compound; symmetry; case; method; remark; result
Cu₅SeS₄; R-3m, no. 166; -; r2SCAN+rVV10; -; "mass density 5.09 g/cm³; E_compound − E_competing phases 14 meV per atom; cohesive energy per atom 3.83 eV/atom; total DOS at the Fermi energy 0.42 per eV per atom"
CuSnO3; Ibca; -; r2SCAN+rVV10; -; "site magnetic moment (max.) 0.68 Bohr magnetons; μ0M 0.00 T; energy advantage of parallel spin alignment over the best alternative arrangement -9 meV per magnetic atom"
HfTiMnNiSi2; P21/m; (001) surface; r2SCAN+rVV10; -; surface formation energy 2.90 J/m2
GeW₂S₆; P2₁/c, no. 14; -; r2SCAN+rVV10; -; volume per atom 22.0 A^3/atom
Mg₃RuO₅; Cmme, no. 67; -; r2SCAN; -; "mass density 4.45 g/cm³; E_compound − E_competing phases 38 meV per atom; cohesive energy per atom 5.19 eV/atom"
ZrTiVO₆; Pca2₁, no. 29; -; r2SCAN; the magnetic order is undecided; "site magnetic moment (max.) 0.80 Bohr magnetons; μ0M 0.13 T; energy advantage of parallel spin alignment over the best alternative arrangement 0.0 meV per magnetic atom"
NiTi2NbN5; C2/m; -; r2SCAN; -; "site magnetic moment (max.) 1.44 Bohr magnetons; μ0M 0.00 T; abs((N_↑ − N_↓)/(N_↑ + N_↓)) at EF 0.00 %; energy advantage of parallel spin alignment over the best alternative arrangement -14.3 meV per magnetic atom"
BeP; P4₂/mnm, no. 136; -; the learned potential PET-MAD, at its own relaxed structure and not DFT's; -; "MLIP-relaxed volume 14.29 A^3/atom; MLIP formation energy (MLIP-relaxed structures) -0.361 eV/atom; ΔE_MLIP vs. competing phases (all phases MLIP-relaxed) -1 meV per atom"
CaAgSe2; Cm; -; r2SCAN; -; "mass density 4.97 g/cm³; E_compound − E_competing phases 31 meV per atom; cohesive energy per atom 3.69 eV/atom; total DOS at the Fermi energy 0.16 per eV per atom"
ZrTi₃CrMn₃Fe₄; Pm, no. 6; -; r2SCAN; -; "site magnetic moment (max.) 2.69 Bohr magnetons; μ0M 0.73 T; abs((N_↑ − N_↓)/(N_↑ + N_↓)) at EF 15 %"
Ta₅C₃; P2/m, no. 10; -; r2SCAN; -; E_form -0.70 eV/atom
W3O5; Pnma; -; HSE06; -; calculated bandgap 0.53 eV
Mg₃GaN₃; Cc, no. 9; (010) slab; r2SCAN; -; IP 3.56 eV
Ba₂Zn₂Be₂Mn₂As₂Te₅; I-4m2, no. 119; -; r2SCAN+rVV10; -; "site magnetic moment (max.) 3.93 Bohr magnetons; μ0M 0.00 T; energy advantage of parallel spin alignment over the best alternative arrangement -451 meV per magnetic atom"
YTi₃N₅; Cmcm, no. 63; -; r2SCAN; -; E_form -1.77 eV/atom
Cr2Zn; P-3m1; (01-11) surface; r2SCAN; -; surface formation energy 1.54 J/m2
Ti₂Ni₃Bi₃; Cc, no. 9; -; r2SCAN+rVV10; -; E_form -0.24 eV/atom
Sc₂Ir₅AlB₂; P4/mbm, no. 127; ion: B, by: vacancy, directions: 1; a learned potential (on structures that it relaxed and DFT didn't); -; MLIP migration energy for vacancy-mediated B diffusion along the most favorable pathway 2.74 eV
Ga₂O₃; Immm, no. 71; (001) slab; r2SCAN; -; surface formation energy 0.87 J/m2
BiCoGeO₅; Pbam, no. 55; -; r2SCAN+U+rVV10; -; "mass density 6.92 g/cm³; E_compound − E_competing phases 174 meV per atom; total DOS at the Fermi energy 0.10 per eV per atom"
Mg₃Mn₂O₅; I4/mmm, no. 139; -; PBEsol+DMFT at 600 K, paramagnetic; -; "maximum DMFT instantaneous local moment √⟨m_z²⟩ 4.85 Bohr magnetons; maximum persistent local moment μ_loc (one Cartesian component, paramagnetic DMFT) 4.83 Bohr magnetons; Eg (DMFT, paramagnetic) 3.4 eV"
CuSi₂; Cmcm, no. 63; -; r2SCAN; -; "mass density 4.21 g/cm³; E_compound − E_competing phases 253 meV per atom; cohesive energy per atom 4.19 eV/atom; total DOS at the Fermi energy 0.21 per eV per atom"
MnAuF₃; Pmma, no. 51; -; r2SCAN+U; -; volume per atom 16.4 A^3/atom
Fe4Ge3Si; R3; -; r2SCAN; -; E_form 0.04 eV/atom